[ωB97X-D3(BJ)] the product complex of the gas-phase ligand exchange RhCl(CO)2 + Zn(C2H5)2 → Rh(C2H5)(CO)2 + Zn(C2H5)Cl, singlet: Zn-Cl distance (bond that the reaction forms) = 2.32 Å, Zn-Cl Mayer bond order (bond that the reaction forms) = 0.62
[ωB97X-D3(BJ)] gas-phase pre-insertion complex of ZnCl₂ and SiF₂ leading to Zn(SiClF₂)Cl, S = 0: Zn-Cl distance (bond that the reaction breaks) = 2.18 Å, Zn-Cl Mayer bond order (bond that the reaction breaks) = 0.79, Zn-Si distance (bond that the reaction forms) = 3.10 Å, Zn-Si Mayer bond order (bond that the reaction forms) = 0.06, Si-Cl distance (bond that the reaction forms) = 2.57 Å, Si-Cl Mayer bond order (bond that the reaction forms) = 0.42
[ωB97X-D3(BJ)] insertion reaction ZnCl₂ + SiF₂ → Zn(SiClF₂)Cl in the gas phase: Zn-Cl distance (broken bond, in the product) = 3.63 Å, Zn-Cl Mayer bond order (broken bond, in the product) = 0.04, Zn-Si distance (new bond in the product) = 2.33 Å, Zn-Si Mayer bond order (new bond in the product) = 0.91, Si-Cl distance (new bond in the product) = 2.04 Å, Si-Cl Mayer bond order (new bond in the product) = 1.20
[PBE0-D3(BJ)] gaseous ZnCl2: Zn-Cl distance (centre to ligand) = 2.066 Å, intrinsic atomic orbital charge on the central Zn = 1.34 e, Bader charge on the central Zn = 1.11 e